{"compound": "a-InGaZnO4 at a low density of 5.53 g/cm³", "system": "O atom (neighbours Ga at 1.84 Å (which has 4 O), Zn at 1.89 Å (4 O), Zn at 1.95 Å (4 O)), defect-free, quenched sample 8, 1 eV broadening, energy scale calibrated to ZnO's measured peak", "method": "r²SCAN with half a core hole", "remark": "not checked against measurements; a learned potential made the glass", "peak cross-section of the O K-edge absorption (the only peak) [Mb]": 1.38}
{"compound": "amorphous GaZnO_x (Ga/Zn = 1/2)", "system": "O atom (of a hydroxyl; neighbours Ga at 1.97 Å (which has 4 O), Zn at 1.98 Å (4 O); H at 0.979 Å; 0.98 Å from the defect) at interstitial H (charge +1; as a hydroxyl; nearest metals Zn at 2.3 Å, Ga at 2.4 Å, Ga at 2.8 Å, Zn at 3.0 Å and Zn at 3.1 Å), 1 eV broadening, energy scale calibrated to ZnO's measured peak", "method": "r²SCAN with a full core hole", "remark": "not checked against measurements; a learned potential made the glass; includes a lasting rearrangement of the glass", "peak cross-section of the O K-edge absorption (the only peak) [Mb]": 1.84}
{"compound": "amorphous 4:2:3 indium-gallium-zinc oxide", "system": "O atom (neighbours Zn at 1.96 Å (which has 3 O), Zn at 2.00 Å (4 O), In at 2.16 Å (5 O), In at 2.20 Å (4 O); 2.58 Å from the defect) at an O vacancy (charge 0; the missing O was bonded to 2 In and 1 Zn; nearest metals In at 1.8 Å, Zn at 2.0 Å, In at 2.1 Å, In at 3.5 Å and Ga at 3.5 Å), 1 eV broadening, energy scale calibrated to ZnO's measured peak", "method": "LAK with a full core hole on r²SCAN geometries", "remark": "not checked against measurements; a learned potential made the glass", "peak cross-section of the O K-edge absorption (1st of 3 peaks) [Mb]": 0.77, "peak cross-section of the O K-edge absorption (2nd of 3 peaks) [Mb]": 0.85, "peak cross-section of the O K-edge absorption (3rd of 3 peaks) [Mb]": 0.49}
{"compound": "amorphous InZnO_x (In/Zn = 2/1)", "system": "O atom (neighbours In at 2.06 Å (which has 6 O), In at 2.10 Å (5 O), In at 2.15 Å (6 O)), defect-free, quenched sample 1, 1 eV broadening, energy scale calibrated to ZnO's measured peak", "method": "LAK with a full core hole on r²SCAN geometries", "remark": "not checked against measurements; a learned potential made the glass", "peak cross-section of the O K-edge absorption (1st of 3 peaks) [Mb]": 0.96, "peak cross-section of the O K-edge absorption (2nd of 3 peaks) [Mb]": 0.63, "peak cross-section of the O K-edge absorption (3rd of 3 peaks) [Mb]": 0.62}
{"compound": "amorphous 5:1:6 indium-gallium-zinc oxide", "system": "O atom (neighbours Zn at 1.88 Å (which has 3 O), Zn at 1.95 Å (5 O), Zn at 2.03 Å (4 O), In at 2.18 Å (5 O)), defect-free, quenched sample 5, 1 eV broadening, energy scale calibrated to ZnO's measured peak", "method": "r²SCAN with a full core hole", "remark": "not checked against measurements; a learned potential made the glass", "peak cross-section of the O K-edge absorption (1st of 5 peaks) [Mb]": 0.63, "peak cross-section of the O K-edge absorption (2nd of 5 peaks) [Mb]": 0.91, "peak cross-section of the O K-edge absorption (3rd of 5 peaks) [Mb]": 0.89, "peak cross-section of the O K-edge absorption (4th of 5 peaks) [Mb]": 0.47, "peak cross-section of the O K-edge absorption (5th of 5 peaks) [Mb]": 0.42}
{"compound": "amorphous InGaO_x (In/Ga = 2/1)", "system": "O atom (neighbours Ga at 1.91 Å (which has 4 O), Ga at 1.97 Å (5 O), In at 2.23 Å (5 O), In at 2.26 Å (5 O); 2.9 Å from the defect) at an O vacancy (charge +2; the missing O was bonded to 2 In and 1 Ga; nearest metals Ga at 1.8 Å, In at 2.5 Å, In at 2.6 Å, In at 2.9 Å and In at 3.4 Å), 1 eV broadening, energy scale calibrated to ZnO's measured peak", "method": "r²SCAN with a full core hole", "remark": "not checked against measurements; a learned potential made the glass; includes a lasting rearrangement of the glass", "peak cross-section of the O K-edge absorption (1st of 4 peaks) [Mb]": 1.34, "peak cross-section of the O K-edge absorption (2nd of 4 peaks) [Mb]": 0.62, "peak cross-section of the O K-edge absorption (3rd of 4 peaks) [Mb]": 0.59, "peak cross-section of the O K-edge absorption (4th of 4 peaks) [Mb]": 0.47}
{"compound": "amorphous In-Zn oxide (In:Zn = 5:1)", "system": "O atom (neighbours Zn at 1.98 Å (which has 4 O), In at 2.13 Å (4 O), In at 2.14 Å (6 O), In at 2.23 Å (6 O)), defect-free, quenched sample 4, 1 eV broadening, energy scale calibrated to ZnO's measured peak", "method": "LAK with a full core hole on r²SCAN geometries", "remark": "not checked against measurements; a learned potential made the glass", "peak cross-section of the O K-edge absorption (1st of 2 peaks) [Mb]": 1.12, "peak cross-section of the O K-edge absorption (2nd of 2 peaks) [Mb]": 0.98}
{"compound": "amorphous 2:3:1 indium-gallium-zinc oxide", "system": "O atom (neighbours Ga at 1.86 Å (which has 4 O), In at 2.08 Å (5 O), In at 2.09 Å (6 O)), defect-free, quenched sample 5, 1 eV broadening, energy scale calibrated to ZnO's measured peak", "method": "LAK with a full core hole on r²SCAN geometries", "remark": "not checked against measurements; a learned potential made the glass", "peak cross-section of the O K-edge absorption (1st of 3 peaks) [Mb]": 0.82, "peak cross-section of the O K-edge absorption (2nd of 3 peaks) [Mb]": 0.85, "peak cross-section of the O K-edge absorption (3rd of 3 peaks) [Mb]": 0.42}
{"compound": "amorphous 3:1:1 indium-gallium-zinc oxide", "system": "O atom (neighbours Ga at 1.84 Å (which has 4 O), Zn at 2.04 Å (5 O), Zn at 2.17 Å (4 O), In at 2.22 Å (4 O); 2.71 Å from the defect) at an O vacancy (charge 0; the missing O was bonded to 2 In and 2 Zn; nearest metals In at 1.6 Å, In at 1.8 Å, Zn at 2.3 Å, Zn at 2.5 Å and Zn at 3.2 Å), 1 eV broadening, energy scale calibrated to ZnO's measured peak", "method": "r²SCAN with a full core hole", "remark": "not checked against measurements; a learned potential made the glass; includes a lasting rearrangement of the glass", "peak cross-section of the O K-edge absorption (1st of 3 peaks) [Mb]": 0.98, "peak cross-section of the O K-edge absorption (2nd of 3 peaks) [Mb]": 0.77, "peak cross-section of the O K-edge absorption (3rd of 3 peaks) [Mb]": 0.58}
{"compound": "amorphous GaZnO_x (Ga/Zn = 2/1)", "system": "O atom (neighbours Ga at 1.85 Å (which has 5 O), Zn at 1.93 Å (4 O), Zn at 2.02 Å (4 O)), defect-free, quenched sample 5, 1 eV broadening, energy scale calibrated to ZnO's measured peak", "method": "LAK with a full core hole on r²SCAN geometries", "remark": "not checked against measurements; a learned potential made the glass", "peak cross-section of the O K-edge absorption (1st of 3 peaks) [Mb]": 1.21, "peak cross-section of the O K-edge absorption (2nd of 3 peaks) [Mb]": 0.52, "peak cross-section of the O K-edge absorption (3rd of 3 peaks) [Mb]": 0.44}
{"compound": "amorphous InGaO_x (In/Ga = 1/2)", "system": "O atom (neighbours Ga at 1.83 Å (which has 5 O), Ga at 1.86 Å (5 O), In at 2.17 Å (6 O)), defect-free, quenched sample 6, 1 eV broadening, energy scale calibrated to ZnO's measured peak", "method": "r²SCAN with half a core hole", "remark": "not checked against measurements; a learned potential made the glass", "peak cross-section of the O K-edge absorption (1st of 2 peaks) [Mb]": 0.89, "peak cross-section of the O K-edge absorption (2nd of 2 peaks) [Mb]": 1.09}
{"compound": "amorphous InZnO_x (In/Zn = 1/5)", "system": "O atom (neighbours Zn at 2.01 Å (which has 4 O), Zn at 2.02 Å (4 O), In at 2.07 Å (4 O), Zn at 2.13 Å (5 O); 2.55 Å from the defect) at an O vacancy (charge 0; the missing O was bonded to 3 In and 2 Zn; nearest metals In at 1.5 Å, Zn at 2.2 Å, Zn at 2.3 Å, In at 2.6 Å and In at 2.6 Å), 1 eV broadening, energy scale calibrated to ZnO's measured peak", "method": "r²SCAN with half a core hole", "remark": "not checked against measurements; a learned potential made the glass", "peak cross-section of the O K-edge absorption (the only peak) [Mb]": 1.20}
{"compound": "amorphous InGaO_x (In/Ga = 1/5)", "system": "O atom (of a hydroxyl; neighbours Ga at 1.93 Å (which has 4 O), Ga at 2.03 Å (5 O), In at 2.46 Å (6 O); H at 0.997 Å; 1.0 Å from the defect) at interstitial H (charge +1; as a hydroxyl; nearest metals Ga at 2.5 Å, In at 2.6 Å, Ga at 2.6 Å, Ga at 2.7 Å and In at 2.8 Å), 1 eV broadening, energy scale calibrated to ZnO's measured peak", "method": "LAK with a full core hole on r²SCAN geometries", "remark": "not checked against measurements; a learned potential made the glass", "peak cross-section of the O K-edge absorption (1st of 2 peaks) [Mb]": 1.07, "peak cross-section of the O K-edge absorption (2nd of 2 peaks) [Mb]": 1.44}
{"compound": "amorphous 2:2:1 indium-gallium-zinc oxide", "system": "O atom (neighbours Ga at 1.84 Å (which has 4 O), Ga at 1.88 Å (4 O), In at 2.14 Å (6 O)), defect-free, quenched sample 8, 1 eV broadening, energy scale calibrated to ZnO's measured peak", "method": "LAK with a full core hole on r²SCAN geometries", "remark": "not checked against measurements; a learned potential made the glass", "peak cross-section of the O K-edge absorption (the only peak) [Mb]": 0.98}
{"compound": "amorphous Ga2O3", "system": "O atom (neighbours Ga at 1.83 Å (which has 4 O), Ga at 1.85 Å (4 O), Ga at 2.01 Å (5 O)), defect-free, quenched sample 8, 1 eV broadening, energy scale calibrated to ZnO's measured peak", "method": "LAK with a full core hole on r²SCAN geometries", "remark": "not checked against measurements; a learned potential made the glass", "peak cross-section of the O K-edge absorption (1st of 2 peaks) [Mb]": 1.42, "peak cross-section of the O K-edge absorption (2nd of 2 peaks) [Mb]": 0.90}